Calculated properties

[r²SCAN] BeGeN2 (P-4m2), (001) face: E_surf = 2.59 J/m^2
[GGA-PBEsol] Rh5Si3 (Pbam), (121) face: E_surf = 2.24 J/m^2
[r²SCAN] La6RhO12 (R-3), (21-31) face: E_surf = 0.70 J/m^2
[r²SCAN] Mg2PtHg (Fm-3m), (311) surface: E_surf = 0.85 J/m^2
[r²SCAN] Bi2Ti2O7 (bismuth pyrotitanate) (Fd-3m), (331) face: E_surf = 0.70 J/m^2
[r²SCAN+rVV10] Sb4Te3Se3 (R3m), (10-17) face: E_surf = 0.41 J/m^2
[r²SCAN+rVV10] LiGaSb2 (Pca21), (100) face: E_surf = 0.37 J/m^2
[r²SCAN] Sc2NbB5 (Cmcm), (151) face: E_surf = 2.63 J/m^2
[r²SCAN] LaZn10Al (I41/amd), (100) face: E_surf = 1.10 J/m^2
[r²SCAN] Li3Zn2Sn4 (P63/mmc), (0001) face: E_surf = 0.33 J/m^2
[r²SCAN] GeSi7C8 (P63mc), (11-20) face: E_surf = 2.96 J/m^2
[r²SCAN] SrLaAlO4 (P21/c), (011) surface: E_surf = 1.11 J/m^2
[r²SCAN] Ca2Al2O5 (Ima2), (211) surface: E_surf = 1.60 J/m^2
[r²SCAN] PbTh2O2 (P-3m1), (01-11) face: E_surf = 0.52 J/m^2
[r²SCAN+rVV10] Bi2SbTe (R-3m), (01-15) face: E_surf = 0.34 J/m^2
[r²SCAN+rVV10] AlSe (aluminum monoselenide) (R3m), (0001) face: E_surf = 0.12 J/m^2